We ran HSE06 on a C dangling bond back-bonded to three Si atoms near the SiO2/4H-SiC(1-100) interface (interface 1, 0.4 Å inside the 4H-SiC) (remark: one site in one model; this method failed its lab check) and found that its vertical level above valence band of 4H-SiC (charge 0 to -1) is 2.38 eV, its relaxation energy after the vertical transition (charge 0 to -1) is 0.59 eV, its vertical level above valence band of 4H-SiC (charge -1 to 0) is 1.18 eV, its relaxation energy after the vertical transition (charge -1 to 0) is 0.60 eV and its mass-weighted displacement ΔQ between the charge states (0/-1) is 1.2 amu^½ Å.